{"formula": "Sr₃Ni₃Ga₄(112̄0)", "sg": "R3m, rhombohedral", "case": "film 15.4 angstroms in thickness", "xc": "r2SCAN", "specific surface energy [J m-2]": 1.1}
{"formula": "MgSc₂N(101̄0)", "sg": "P6₃/mmc, hexagonal", "case": "film 5.5 angstroms in thickness", "xc": "LDA", "work function [eV]": 3.2}
{"formula": "ScHf5C6", "sg": "C2/m", "case": "(010) surface, 14.7 Å film", "xc": "HSE06", "work function [eV]": 3.9}
{"formula": "MgZnW2N4", "sg": "Imm2", "xc": "PET-OMAD-S (machine-learned potential)", "Voigt–Reuss–Hill shear modulus [GPa]": 150.5, "Young's modulus E in the Hill approximation [GPa]": 378.4, "maximum zone-centre phonon frequency ω_max of the modelled cell [cm⁻¹]": 741.8, "mixing energy relative to MgWN₂ and ZnWN₂ in the P63/mmc structure [meV atom⁻¹]": -8.177, "Poisson's ratio from the Hill-averaged bulk and shear moduli": 0.257, "aggregate compressional wave velocity V_P [km s⁻¹]": 6.481}
{"formula": "MnCu₄In(101̄0)", "sg": "P6₃mc, hexagonal", "case": "film 12.7 angstroms in thickness", "xc": "PBEsol", "net magnetization [μ_B/atom]": 0.7}
{"formula": "Li2IrBr6", "sg": "R-3", "xc": "r²SCAN+D3(BJ)", "density of states within about 0.4 eV of the Fermi energy [states/eV per atom]": 0.651}
{"formula": "Ir3Ni", "sg": "Pmmm", "case": "neutral Ni vacancy, 32-atom cell", "xc": "HSE06", "density of states within about 0.4 eV of the Fermi energy [states/eV per atom]": 0.799}
{"formula": "Mg4ZnSTe3Se", "sg": "P1", "xc": "SevenNet-l3i5 (machine-learned potential)", "compression modulus [GPa]": 38}
{"formula": "MgTiNi₄", "sg": "F4̄3m, cubic", "case": "neutral magnesium vacancy (V_{Mg}), 24-atom supercell, referenced to the pure elements", "xc": "HSE06", "remark": "doubtful: it includes the strain energy of another functional's geometry", "energy of formation [eV]": 2.1}
{"formula": "MgZr₂Sn", "sg": "I4/mmm, tetragonal", "case": "neutral magnesium-on-zirconium antisite defect (Mg_{Zr}), 36-atom supercell", "xc": "r2SCAN", "density of states within about 0.4 eV of the Fermi energy [states/eV per atom]": 0.627}
{"formula": "Ti₆TaIn₅", "sg": "Cmmm, orthorhombic", "xc": "PET-OMAD-S (machine-learned potential)", "formation enthalpy [eV/atom]": -0.2}
{"formula": "LiNbIrAl", "sg": "F4̄3m, cubic", "case": "neutral lithium vacancy (V_{Li}), 32-atom supercell, referenced to the pure elements", "xc": "BEEF-vdW", "remark": "doubtful", "energy of formation [eV]": 0.9}
{"formula": "SrPtCuAl₅(010)", "sg": "Imm2, orthorhombic", "case": "film 10.9 angstroms in thickness", "xc": "r²SCAN+D3(BJ)-ATM+SOC", "work function [eV]": 3.9}
{"formula": "Ga₇AlN₅As₃", "sg": "Cm, monoclinic", "case": "neutral arsenic vacancy (V_{As}) (site 3 of 3), 32-atom supercell", "xc": "PBEsol", "remark": "doubtful: it relaxed to a cell whose proportions differ from the given one's by over 8%", "density of states within about 0.4 eV of the Fermi energy [states/eV per atom]": 0.136}
{"formula": "HfZrSbAs", "sg": "P3̄m1, trigonal", "case": "silicon dopant on an arsenic site (Si_{As}) (next to 6 Zr), substitution level 1/8", "xc": "PBEsol", "density of states within about 0.4 eV of the Fermi energy [states/eV per atom]": 0.334}
{"formula": "SrV₂O₆(010)", "sg": "C2/m, monoclinic", "case": "film 3.6 angstroms in thickness", "xc": "r²SCAN+D3(BJ)", "electron affinity (EA) [eV]": 4.5}
{"formula": "Mg₄In₅Ga", "case": "(001) thin film, ca. 14 Å thick, in the ordered crystal's own setting, outermost In sites occupied by Al", "xc": "PBEsol", "work function [eV]": 3.9}
{"formula": "Nb₃Se₅", "sg": "P1, triclinic", "xc": "HISS+SOC", "computed HOMO-LUMO gap [eV]": 0.000}
{"formula": "Ca₃Au₂Zn₉", "sg": "C2/m, monoclinic", "case": "neutral calcium vacancy (V_{Ca}) (next to 2 Au and 14 Zn), 28-atom supercell, referenced to the pure elements", "xc": "r²SCAN+SOC", "energy of formation [eV]": 2.6}
{"formula": "hexagonal Laves phase Be₂Re", "xc": "r2SCAN", "volume per atom [A^3/atom]": 10}
{"formula": "Pt2Pd3", "sg": "I4/mmm", "xc": "r2SCAN", "density of states within about 0.4 eV of the Fermi energy [states/eV per atom]": 1.597}
{"formula": "HfSnGe2O8", "sg": "Cmmm", "xc": "PBEsol", "compression modulus [GPa]": 218}
{"formula": "Ta₃NbW₄", "sg": "Pmmm, orthorhombic", "xc": "r2SCAN", "a-axis lattice constant [angstrom]": 3.225, "b-axis length [angstrom]": 4.565, "lattice constant c [angstrom]": 9.127}
{"formula": "B2 CaHg", "case": "silver dopant on a mercury site (Ag_{Hg}), substitution level 1/16", "xc": "r2SCAN", "density of states within about 0.4 eV of the Fermi energy [states/eV per atom]": 0.564}
{"formula": "tetragonal SrHfO₃", "case": "indium dopant on a strontium site (In_{Sr}), substitution level 1/8", "xc": "TM", "remark": "doubtful: it includes the strain energy of another functional's geometry", "substitution energy E_sub [eV]": 5.4}
{"formula": "Cu₃PS₂Se₂", "sg": "Pmn2₁, orthorhombic", "case": "iodine dopant on a selenium site (I_{Se}) (site 1 of 2), substitution level 1/8", "xc": "LDA", "remark": "doubtful", "total spin magnetic moment of the cell [μB]": 0.413, "highest spin magnetic moment among all atomic sites [μB]": 0.064}
{"formula": "Ba₂V₅O₉", "sg": "P4/mmm, tetragonal", "case": "phosphorus dopant on an oxygen site (P_{O}) (site 4 of 4), substitution level 1/18", "xc": "r2SCAN", "a-axis lattice constant [angstrom]": 3.981, "lattice constant c [angstrom]": 11.86, "average nearest-neighbor distance at the 3-coordinate dopant site [angstrom]": 2.168, "relative change in mean atomic volume [%]": 4.283}
{"formula": "α-Co₂Si", "case": "iron dopant on a silicon site (Fe_{Si}), dopant: Fe, 12.5%", "xc": "PBEsol", "density of states within about 0.4 eV of the Fermi energy [states/eV per atom]": 0.985, "spin polarization around the Fermi energy [%]": -4.94, "total spin magnetic moment of the cell [μB]": 9.271, "highest spin magnetic moment among all atomic sites [μB]": 2.398}
{"formula": "Yb₃Co(100)", "sg": "Pnma, orthorhombic", "case": "film 14.3 angstroms in thickness", "xc": "PBEsol", "specific surface energy [J m-2]": 1.1}
{"formula": "Mg₂La₃Ag", "sg": "C2/m, monoclinic", "case": "yttrium dopant on a lanthanum site (Y_{La}) (next to 4 Ag, 6 La and 4 Mg), substitution level 1/12", "xc": "PBEsol", "density of states within about 0.4 eV of the Fermi energy [states/eV per atom]": 1.016}
{"formula": "Y₃Zn₂Al₇", "sg": "R3̄m, rhombohedral", "xc": "r2SCAN", "remark": "doubtful", "density of states within about 0.4 eV of the Fermi energy [states/eV per atom]": 0.313}
{"formula": "Ti₃TaSn₂(101̄0)", "sg": "P3̄m1, trigonal", "case": "film 8.1 angstroms in thickness", "xc": "PBEsol", "density of states within about 0.2 eV of the Fermi energy [states/eV per atom]": 1.147}